First-principles data

Q: What does r2SCAN with a full core hole give for an O atom (of a hydroxyl; neighbours Ga at 1.86 Å (which has 4 O), In at 2.19 Å (6 O); H at 0.995 Å; 1.0 Å from the defect) at interstitial H (charge +1; as a hydroxyl; nearest metals Ga at 2.5 Å, In at 2.7 Å, Zn at 2.8 Å, Ga at 3.1 Å and In at 3.1 Å) in amorphous In-Ga-Zn-O (In:Ga:Zn = 3:2:1) (broadening = 1 eV, energy calibrated to expt. ZnO peak) (remark: not checked against measurements; a learned potential made the glass; includes a lasting rearrangement of the glass)?
A: The peak absorption cross section at the oxygen K edge (1st peak out of 3) is 0.93 Mb, the O K-edge absorption cross section at the 2nd of 3 peaks is 1.45 Mb and the O K-edge absorption cross section at the 3rd of 3 peaks is 0.77 Mb.

Q: What does r2SCAN with half a core hole give for an O atom (of a hydroxyl; neighbours Ga at 1.93 Å (which has 4 O), Ga at 1.98 Å (4 O); H at 0.975 Å; 0.98 Å from the defect) at interstitial H (charge +1; as a hydroxyl; nearest metals Ga at 2.4 Å, Ga at 2.5 Å, Zn at 2.8 Å, In at 3.4 Å and Zn at 3.5 Å) in amorphous In-Ga-Zn-O (In:Ga:Zn = 1:3:6) (broadening = 1 eV, energy calibrated to expt. ZnO peak) (remark: not checked against measurements; a learned potential made the glass)?
A: The peak absorption cross section at the oxygen K edge (1st peak out of 3) is 1.63 Mb, the O K-edge absorption cross section at the 2nd of 3 peaks is 0.63 Mb and the O K-edge absorption cross section at the 3rd of 3 peaks is 0.54 Mb.

Q: What does r2SCAN with a full core hole give for an O atom (of a hydroxyl; neighbours In at 2.18 Å (which has 5 O), In at 2.26 Å (6 O), In at 2.26 Å (6 O); H at 1.032 Å; 1.03 Å from the defect) at interstitial H (charge +1; as a hydroxyl; nearest metals In at 2.4 Å, Zn at 2.5 Å, In at 2.6 Å, In at 2.7 Å and In at 3.0 Å) in amorphous In-Ga-Zn-O (In:Ga:Zn = 5:1:6) (broadening = 1 eV, energy calibrated to expt. ZnO peak) (remark: not checked against measurements; a learned potential made the glass)?
A: The peak absorption cross section at the oxygen K edge (1st peak out of 4) is 0.58 Mb, the O K-edge absorption cross section at the 2nd of 4 peaks is 0.64 Mb, the O K-edge absorption cross section at the 3rd of 4 peaks is 1.19 Mb and the O K-edge NEXAFS peak height (absolute cross section, 4th of 4 peaks) is 0.40 Mb.

Q: What does LAK with a full core hole on r2SCAN geometries give for an O atom (neighbours Zn at 2.03 Å (which has 4 O), Ga at 2.13 Å (5 O), In at 2.23 Å (6 O), In at 2.29 Å (6 O)) in low-density amorphous structure of InGaZnO4 at 5.24 grams per cubic centimetre (sample 5, generated by quenching, no defect introduced, smeared by 1 eV, energy axis anchored to the peak position measured for ZnO) (remark: not checked against measurements; a learned potential made the glass)?
A: The peak absorption cross section at the oxygen K edge (1st peak out of 2) is 1.13 Mb and the O K-edge absorption cross section at the 2nd of 2 peaks is 0.80 Mb.

Q: What does r2SCAN with a full core hole give for an O atom (neighbours Ga at 1.84 Å (which has 4 O), Ga at 1.86 Å (4 O), Ga at 2.05 Å (5 O), In at 2.50 Å (7 O)) in amorphous In-Ga-Zn-O (In:Ga:Zn = 1:4:1) (sample 5, generated by quenching, no defect introduced, smeared by 1 eV, energy axis anchored to the peak position measured for ZnO) (remark: not checked against measurements; a learned potential made the glass)?
A: The peak absorption cross section at the oxygen K edge (1st peak out of 2) is 1.76 Mb and the O K-edge absorption cross section at the 2nd of 2 peaks is 0.65 Mb.

Task: estimate the LAK with a full core hole on r2SCAN geometries result for an O atom (of a hydroxyl; neighbours Zn at 2.06 Å (which has 4 O), Zn at 2.14 Å (5 O), Ga at 2.15 Å (5 O); H at 0.970 Å; 0.97 Å from the defect) at interstitial H (charge +1; as a hydroxyl; nearest metals Zn at 2.5 Å, Zn at 2.5 Å, Ga at 2.7 Å, Zn at 2.9 Å and Zn at 3.3 Å) in a-GaZnO (Ga:Zn = 1:5) (broadening = 1 eV, energy calibrated to expt. ZnO peak) (remark: not checked against measurements; a learned potential made the glass).
Answer: peak absorption cross section at the oxygen K edge (1st peak out of 2) 1.27 Mb and O K-edge absorption cross section at the 2nd of 2 peaks 0.79 Mb

Task: estimate the r2SCAN with a full core hole result for an O atom (of a hydroxyl; neighbours Ga at 1.92 Å (which has 4 O), Ga at 1.98 Å (4 O); H at 0.977 Å; 0.98 Å from the defect) at interstitial H (charge +1; as a hydroxyl; nearest metals Ga at 2.4 Å, Ga at 2.5 Å, Ga at 2.5 Å, Ga at 2.6 Å and In at 3.2 Å) in a-InGaO (In:Ga = 1:1) (broadening = 1 eV, energy calibrated to expt. ZnO peak) (remark: not checked against measurements; a learned potential made the glass).
Answer: peak absorption cross section at the oxygen K edge (1st peak out of 2) 1.83 Mb and O K-edge absorption cross section at the 2nd of 2 peaks 1.21 Mb

Task: estimate the r2SCAN with a full core hole result for an O atom (of a hydroxyl; neighbours In at 2.18 Å (which has 6 O), In at 2.35 Å (6 O), In at 2.36 Å (6 O); H at 0.974 Å; 0.97 Å from the defect) at interstitial H (charge +1; as a hydroxyl; nearest metals In at 2.7 Å, In at 2.8 Å, In at 2.9 Å, In at 2.9 Å and In at 3.0 Å) in amorphous In-Ga-Zn-O (In:Ga:Zn = 2:3:1) (broadening = 1 eV, energy calibrated to expt. ZnO peak) (remark: not checked against measurements; a learned potential made the glass).
Answer: peak absorption cross section at the oxygen K edge (1st peak out of 3) 1.35 Mb, O K-edge absorption cross section at the 2nd of 3 peaks 1.04 Mb and O K-edge absorption cross section at the 3rd of 3 peaks 0.48 Mb

Q: What does r2SCAN with a full core hole give for an O atom (neighbours Ga at 1.89 Å (which has 4 O), Ga at 1.92 Å (4 O), In at 2.25 Å (5 O), In at 2.53 Å (5 O); 2.51 Å from the defect) at an O vacancy (charge +2; the missing O was bonded to 1 In and 3 Ga; nearest metals In at 2.0 Å, Ga at 2.2 Å, Ga at 2.4 Å, Ga at 2.8 Å and Ga at 3.3 Å) in a-InGaO (In:Ga = 1:5) (broadening = 1 eV, energy calibrated to expt. ZnO peak) (remark: not checked against measurements; a learned potential made the glass; includes a lasting rearrangement of the glass)?
A: The peak absorption cross section at the oxygen K edge (1st peak out of 3) is 1.29 Mb, the O K-edge absorption cross section at the 2nd of 3 peaks is 0.77 Mb and the O K-edge absorption cross section at the 3rd of 3 peaks is 0.70 Mb.

Task: estimate the LAK with a full core hole on r2SCAN geometries result for an O atom (neighbours Ga at 1.82 Å (which has 4 O), Ga at 1.91 Å (5 O), Ga at 2.01 Å (6 O)) in a-GaZnO (Ga:Zn = 5:1) (sample 7, generated by quenching, no defect introduced, smeared by 1 eV, energy axis anchored to the peak position measured for ZnO) (remark: not checked against measurements; a learned potential made the glass).
Answer: peak absorption cross section at the oxygen K edge (1st peak out of 2) 1.05 Mb and O K-edge absorption cross section at the 2nd of 2 peaks 0.93 Mb

Task: estimate the r2SCAN with half a core hole result for an O atom (of a hydroxyl; neighbours Ga at 1.92 Å (which has 4 O), Zn at 2.01 Å (4 O), Zn at 2.18 Å (4 O); H at 0.985 Å; 0.98 Å from the defect) at interstitial H (charge +1; as a hydroxyl; nearest metals Ga at 2.4 Å, Zn at 2.5 Å, Ga at 2.7 Å, Ga at 2.8 Å and Zn at 2.8 Å) in amorphous Ga-Zn oxide (Ga:Zn = 2:1) (1 eV broadening, energy scale calibrated to ZnO's measured peak) (remark: not checked against measurements; a learned potential made the glass).
Answer: peak absorption cross section at the oxygen K edge (1st peak out of 2) 1.45 Mb and O K-edge absorption cross section at the 2nd of 2 peaks 1.14 Mb

Q: What does LAK with a full core hole on r2SCAN geometries give for an O atom (of a hydroxyl; neighbours In at 2.13 Å (which has 4 O), In at 2.39 Å (6 O), In at 2.57 Å (6 O); H at 0.968 Å; 0.97 Å from the defect) at interstitial H (charge +1; as a hydroxyl; nearest metals In at 2.6 Å, In at 2.8 Å, In at 2.8 Å, In at 3.0 Å and Ga at 3.1 Å) in amorphous In-Ga-Zn-O (In:Ga:Zn = 2:1:1) (broadening = 1 eV, energy calibrated to expt. ZnO peak) (remark: not checked against measurements; a learned potential made the glass)?
A: The peak absorption cross section at the oxygen K edge (1st peak out of 2) is 1.56 Mb and the O K-edge absorption cross section at the 2nd of 2 peaks is 0.47 Mb.

Q: What does r2SCAN with half a core hole give for the mean spectrum of 48 random O atoms in amorphous In-Ga-Zn-O (In:Ga:Zn = 5:1:3) (pristine, broadened by 1 eV, energies aligned to the experimental peak of ZnO) (remark: not checked against measurements; a learned potential made the glass)?
A: The peak absorption cross section at the oxygen K edge (1st peak out of 2) is 0.91 Mb and the O K-edge absorption cross section at the 2nd of 2 peaks is 0.90 Mb.

Q: What does r2SCAN with a full core hole give for an O atom (neighbours Zn at 2.00 Å (which has 3 O), Zn at 2.02 Å (4 O), In at 2.11 Å (4 O), In at 2.31 Å (6 O); 2.66 Å from the defect) at an O vacancy (charge 0; the missing O was bonded to 2 In and 2 Zn; nearest metals In at 1.8 Å, Zn at 1.8 Å, Zn at 2.5 Å, In at 2.7 Å and Zn at 3.1 Å) in a-InZnO (In:Zn = 1:2) (broadening = 1 eV, energy calibrated to expt. ZnO peak) (remark: not checked against measurements; a learned potential made the glass)?
A: The peak absorption cross section at the oxygen K edge (1st peak out of 2) is 1.05 Mb and the O K-edge absorption cross section at the 2nd of 2 peaks is 0.43 Mb.

Q: What does r2SCAN with half a core hole give for an O atom (neighbours Ga at 1.87 Å (which has 4 O), Ga at 1.94 Å (3 O), In at 2.21 Å (6 O); 3.27 Å from the defect) at an O vacancy (charge 0; the missing O was bonded to 2 In and 2 Ga; nearest metals Ga at 1.5 Å, Ga at 1.7 Å, In at 2.5 Å, In at 2.7 Å and In at 3.6 Å) in amorphous In-Ga oxide (In:Ga = 3:1) (1 eV broadening, energy scale calibrated to ZnO's measured peak) (remark: not checked against measurements; a learned potential made the glass)?
A: The peak absorption cross section at the oxygen K edge (1st peak out of 4) is 1.02 Mb, the O K-edge absorption cross section at the 2nd of 4 peaks is 1.00 Mb, the O K-edge absorption cross section at the 3rd of 4 peaks is 0.87 Mb and the O K-edge NEXAFS peak height (absolute cross section, 4th of 4 peaks) is 0.45 Mb.

Q: What does r2SCAN with a full core hole give for an O atom (neighbours Ga at 1.82 Å (which has 4 O), Ga at 1.88 Å (4 O), In at 2.12 Å (5 O)) in a-InGaO (In:Ga = 1:2) (sample 1, generated by quenching, no defect introduced, smeared by 1 eV, energy axis anchored to the peak position measured for ZnO) (remark: not checked against measurements; a learned potential made the glass)?
A: The peak absorption cross section at the oxygen K edge (1st peak out of 2) is 1.11 Mb and the O K-edge absorption cross section at the 2nd of 2 peaks is 0.95 Mb.

Task: estimate the r2SCAN with half a core hole result for an O atom (neighbours Ga at 1.86 Å (which has 4 O), Zn at 1.99 Å (4 O), In at 2.12 Å (6 O), Zn at 2.13 Å (4 O)) in amorphous In-Ga-Zn-O (In:Ga:Zn = 4:2:3) (sample 6, generated by quenching, no defect introduced, smeared by 1 eV, energy axis anchored to the peak position measured for ZnO) (remark: not checked against measurements; a learned potential made the glass).
Answer: peak absorption cross section at the oxygen K edge (1st peak out of 2) 1.49 Mb and O K-edge absorption cross section at the 2nd of 2 peaks 0.52 Mb

Task: estimate the LAK with a full core hole on r2SCAN geometries result for an O atom (neighbours Zn at 2.04 Å (which has 4 O), In at 2.11 Å (5 O), In at 2.18 Å (6 O)) in a-InZnO (In:Zn = 2:1) (sample 4, generated by quenching, no defect introduced, smeared by 1 eV, energy axis anchored to the peak position measured for ZnO) (remark: not checked against measurements; a learned potential made the glass).
Answer: peak absorption cross section at the oxygen K edge (1st peak out of 4) 0.95 Mb, O K-edge absorption cross section at the 2nd of 4 peaks 0.63 Mb, O K-edge absorption cross section at the 3rd of 4 peaks 0.65 Mb and O K-edge NEXAFS peak height (absolute cross section, 4th of 4 peaks) 0.40 Mb

Task: estimate the r2SCAN with half a core hole result for an O atom (neighbours Ga at 1.88 Å (which has 4 O), Zn at 1.99 Å (4 O), Zn at 2.08 Å (5 O), Zn at 2.20 Å (4 O); 2.79 Å from the defect) at an O vacancy (charge 0; the missing O was bonded to 2 In and 2 Zn; nearest metals Zn at 1.4 Å, In at 1.8 Å, Zn at 2.3 Å, In at 3.1 Å and Zn at 3.2 Å) in amorphous In-Ga-Zn-O (In:Ga:Zn = 1:3:2) (broadening = 1 eV, energy calibrated to expt. ZnO peak) (remark: not checked against measurements; a learned potential made the glass).
Answer: peak absorption cross section at the oxygen K edge (1st peak out of 4) 1.39 Mb, O K-edge absorption cross section at the 2nd of 4 peaks 0.98 Mb, O K-edge absorption cross section at the 3rd of 4 peaks 0.58 Mb and O K-edge NEXAFS peak height (absolute cross section, 4th of 4 peaks) 0.59 Mb

Task: estimate the r2SCAN with half a core hole result for an O atom (neighbours Ga at 1.95 Å (which has 4 O), Zn at 2.07 Å (3 O), Zn at 2.09 Å (5 O), In at 2.11 Å (4 O); 2.42 Å from the defect) at an O vacancy (charge 0; the missing O was bonded to 1 In, 1 Ga and 1 Zn; nearest metals Ga at 1.6 Å, Zn at 1.8 Å, In at 2.5 Å, Zn at 3.2 Å and Ga at 3.3 Å) in amorphous In-Ga-Zn-O (In:Ga:Zn = 1:2:1) (broadening = 1 eV, energy calibrated to expt. ZnO peak) (remark: not checked against measurements; a learned potential made the glass).
Answer: peak absorption cross section at the oxygen K edge (1st peak out of 4) 0.48 Mb, O K-edge absorption cross section at the 2nd of 4 peaks 1.42 Mb, O K-edge absorption cross section at the 3rd of 4 peaks 0.64 Mb and O K-edge NEXAFS peak height (absolute cross section, 4th of 4 peaks) 0.49 Mb

Q: What does r2SCAN with half a core hole give for an O atom (of a hydroxyl; neighbours In at 2.14 Å (which has 5 O), In at 2.22 Å (6 O), In at 2.33 Å (5 O); H at 1.001 Å; 1.0 Å from the defect) at interstitial H (charge +1; as a hydroxyl; nearest metals In at 2.5 Å, In at 2.6 Å, In at 2.7 Å, In at 2.9 Å and In at 3.0 Å) in amorphous In-Zn oxide (In:Zn = 5:1) (1 eV broadening, energy scale calibrated to ZnO's measured peak) (remark: not checked against measurements; a learned potential made the glass)?
A: The peak absorption cross section at the oxygen K edge (1st peak out of 2) is 0.83 Mb and the O K-edge absorption cross section at the 2nd of 2 peaks is 1.51 Mb.

Q: What does r2SCAN with half a core hole give for an O atom (neighbours In at 2.04 Å (which has 5 O), In at 2.11 Å (5 O), In at 2.14 Å (5 O); 2.62 Å from the defect) at an O vacancy (charge +2; the missing O was bonded to 4 In; nearest metals In at 2.1 Å, In at 2.4 Å, In at 2.4 Å, In at 2.7 Å and In at 3.6 Å) in amorphous In-Ga-Zn-O (In:Ga:Zn = 10:1:1) (broadening = 1 eV, energy calibrated to expt. ZnO peak) (remark: not checked against measurements; a learned potential made the glass)?
A: The peak absorption cross section at the oxygen K edge (1st peak out of 4) is 0.91 Mb, the O K-edge absorption cross section at the 2nd of 4 peaks is 0.94 Mb, the O K-edge absorption cross section at the 3rd of 4 peaks is 0.69 Mb and the O K-edge NEXAFS peak height (absolute cross section, 4th of 4 peaks) is 0.58 Mb.

Q: What does LAK with a full core hole on r2SCAN geometries give for an O atom (neighbours Ga at 1.79 Å (which has 4 O), Ga at 1.86 Å (5 O), Ga at 1.95 Å (5 O)) in amorphous Ga2O3 (defect-free, quenched sample 8, 1 eV broadening, energy scale calibrated to ZnO's measured peak) (remark: not checked against measurements; a learned potential made the glass)?
A: The peak absorption cross section at the oxygen K edge (1st peak out of 3) is 0.93 Mb, the O K-edge absorption cross section at the 2nd of 3 peaks is 1.14 Mb and the O K-edge absorption cross section at the 3rd of 3 peaks is 0.59 Mb.

Task: estimate the r2SCAN with a full core hole result for an O atom (of a hydroxyl; neighbours Ga at 1.92 Å (which has 4 O), Zn at 2.01 Å (4 O), Zn at 2.28 Å (5 O); H at 1.025 Å; 1.02 Å from the defect) at interstitial H (charge +1; as a hydroxyl; nearest metals Ga at 2.2 Å, Ga at 2.4 Å, Zn at 2.5 Å, Zn at 2.7 Å and Zn at 2.9 Å) in a-GaZnO (Ga:Zn = 1:2) (broadening = 1 eV, energy calibrated to expt. ZnO peak) (remark: not checked against measurements; a learned potential made the glass).
Answer: O K-edge XANES peak cross-section (only peak) 1.29 Mb

Task: estimate the r2SCAN with half a core hole result for an O atom (neighbours Zn at 1.92 Å (which has 4 O), Zn at 1.95 Å (4 O), In at 2.02 Å (5 O)) in amorphous In-Ga-Zn oxide (In:Ga:Zn = 1:1:2) (defect-free, quenched sample 5, 1 eV broadening, energy scale calibrated to ZnO's measured peak) (remark: not checked against measurements; a learned potential made the glass).
Answer: peak absorption cross section at the oxygen K edge (1st peak out of 4) 0.73 Mb, O K-edge absorption cross section at the 2nd of 4 peaks 0.72 Mb, O K-edge absorption cross section at the 3rd of 4 peaks 0.91 Mb and O K-edge NEXAFS peak height (absolute cross section, 4th of 4 peaks) 0.57 Mb

Task: estimate the r2SCAN with half a core hole result for an O atom (neighbours Ga at 1.90 Å (which has 4 O), In at 2.12 Å (6 O), In at 2.17 Å (6 O), In at 2.26 Å (6 O)) in a-InGaO (In:Ga = 2:1) (sample 6, generated by quenching, no defect introduced, smeared by 1 eV, energy axis anchored to the peak position measured for ZnO) (remark: not checked against measurements; a learned potential made the glass).
Answer: peak absorption cross section at the oxygen K edge (1st peak out of 3) 1.09 Mb, O K-edge absorption cross section at the 2nd of 3 peaks 1.34 Mb and O K-edge absorption cross section at the 3rd of 3 peaks 0.47 Mb

Q: What does LAK with a full core hole on r2SCAN geometries give for an O atom (neighbours Ga at 1.82 Å (which has 4 O), In at 2.11 Å (6 O), In at 2.19 Å (5 O)) in amorphous In-Ga-Zn oxide (In:Ga:Zn = 3:1:1) (defect-free, quenched sample 7, 1 eV broadening, energy scale calibrated to ZnO's measured peak) (remark: not checked against measurements; a learned potential made the glass)?
A: The peak absorption cross section at the oxygen K edge (1st peak out of 2) is 1.24 Mb and the O K-edge absorption cross section at the 2nd of 2 peaks is 0.36 Mb.

Task: estimate the r2SCAN with half a core hole result for an O atom (neighbours Zn at 1.92 Å (which has 4 O), In at 2.10 Å (5 O), In at 2.25 Å (7 O)) in a-InZnO (In:Zn = 1:1) (sample 7, generated by quenching, no defect introduced, smeared by 1 eV, energy axis anchored to the peak position measured for ZnO) (remark: not checked against measurements; a learned potential made the glass).
Answer: peak absorption cross section at the oxygen K edge (1st peak out of 4) 1.13 Mb, O K-edge absorption cross section at the 2nd of 4 peaks 0.73 Mb, O K-edge absorption cross section at the 3rd of 4 peaks 0.70 Mb and O K-edge NEXAFS peak height (absolute cross section, 4th of 4 peaks) 0.53 Mb

Task: estimate the r2SCAN with a full core hole result for an O atom (neighbours Zn at 1.94 Å (which has 4 O), Zn at 1.95 Å (5 O), Zn at 1.96 Å (4 O), Zn at 2.02 Å (4 O)) in amorphous In-Ga-Zn-O (In:Ga:Zn = 2:1:2) (sample 5, generated by quenching, no defect introduced, smeared by 1 eV, energy axis anchored to the peak position measured for ZnO) (remark: not checked against measurements; a learned potential made the glass).
Answer: peak absorption cross section at the oxygen K edge (1st peak out of 2) 1.32 Mb and O K-edge absorption cross section at the 2nd of 2 peaks 0.43 Mb

Q: What does LAK with a full core hole on r2SCAN geometries give for an O atom (neighbours Zn at 1.81 Å (which has 3 O), Zn at 1.85 Å (4 O), Zn at 1.94 Å (4 O)) in amorphous In-Ga-Zn-O (In:Ga:Zn = 2:1:3) (sample 5, generated by quenching, no defect introduced, smeared by 1 eV, energy axis anchored to the peak position measured for ZnO) (remark: not checked against measurements; a learned potential made the glass)?
A: The peak absorption cross section at the oxygen K edge (1st peak out of 3) is 0.86 Mb, the O K-edge absorption cross section at the 2nd of 3 peaks is 0.88 Mb and the O K-edge absorption cross section at the 3rd of 3 peaks is 0.61 Mb.

Task: estimate the r2SCAN with a full core hole result for an O atom (neighbours Zn at 1.92 Å (which has 4 O), Ga at 2.06 Å (5 O), In at 2.11 Å (6 O), In at 2.12 Å (6 O)) in amorphous In-Ga-Zn-O (In:Ga:Zn = 3:1:2) (sample 7, generated by quenching, no defect introduced, smeared by 1 eV, energy axis anchored to the peak position measured for ZnO) (remark: not checked against measurements; a learned potential made the glass).
Answer: peak absorption cross section at the oxygen K edge (1st peak out of 3) 1.02 Mb, O K-edge absorption cross section at the 2nd of 3 peaks 0.98 Mb and O K-edge absorption cross section at the 3rd of 3 peaks 0.35 Mb

Q: What does r2SCAN with half a core hole give for an O atom (neighbours In at 2.14 Å (which has 5 O), In at 2.20 Å (6 O), In at 2.26 Å (6 O), In at 2.27 Å (5 O); 3.6 Å from the defect) at an O vacancy (charge +2; the missing O was bonded to 3 In; nearest metals In at 2.3 Å, In at 2.4 Å, In at 2.8 Å, In at 3.6 Å and In at 3.6 Å) in amorphous In-Ga-Zn-O (In:Ga:Zn = 4:1:1) (broadening = 1 eV, energy calibrated to expt. ZnO peak) (remark: not checked against measurements; a learned potential made the glass; includes a lasting rearrangement of the glass)?
A: The peak absorption cross section at the oxygen K edge (1st peak out of 2) is 1.00 Mb and the O K-edge absorption cross section at the 2nd of 2 peaks is 1.04 Mb.